Simulation summary

| Compound | Space group | Case | Method | avg. transverse strain ε_T [%] |
|---|---|---|---|---|
| tetragonal InAlP₂ | P4̄m2, no. 115 | uniaxial strain ε = +1.6% along [001] | PBEsol | -0.545 |
| rhombohedral Ti₂NbTa₂C₅ | R3m, no. 160 | uniaxial strain ε = -3% along [0001] | PBEsol | 0.756 |
| trigonal SrMg₂Bi₂ | P3̄m1, no. 164 | uniaxial strain ε = +1.2% along [112̄0] | PBEsol | -0.310 |
| trigonal In₂AsSb | P3m1, no. 156 | uniaxial strain ε = +3% along [0001] | PBE | -0.582 |
| CoPd | R-3m | +1% uniaxial strain along [0001] | PBEsol | -0.229 |
| Cu2Cd | P63/mmc | +1% uniaxial strain along [11-20] | PBEsol | -0.356 |
| tetragonal PdNiZn₂ | P4/mmm, no. 123 | uniaxial strain ε = +1.6% along [110] | PBE | -0.465 |
| 413 MAX phase Ti₄AlN₃ | - | uniaxial strain ε = +3% along [0001] | PBEsol | -0.530 |
| CsCeO2 | P4/mmm | +2% uniaxial strain along [001] | LDA | -0.191 |
| LaMn2Si2 | I4/mmm | +1.5% uniaxial strain along [110] | PBE | -0.390 |
| trigonal Zr₂SSeTe₂ | P3m1, no. 156 | uniaxial strain ε = -2% along [11̄00] | PBE+D3(BJ) | 0.745 |
| hexagonal SrTiO₃ | P6₃/mmc, no. 194 | uniaxial strain ε = +1% along [11̄00] | r2SCAN | -0.312 |
| EuSrSeTe | R3m | -4.5% uniaxial strain along [0001] | PBE | 1.421 |
| Sn5Ge3Si4 | P3m1 | -1.5% uniaxial strain along [1-100] | PBEsol | 0.417 |
| beta-tin Si | - | uniaxial strain ε = -2.4% along [110] | PBEsol | 0.503 |
| AgCuAl | P3m1 | -1.2% uniaxial strain along [0001] | PBEsol | 0.378 |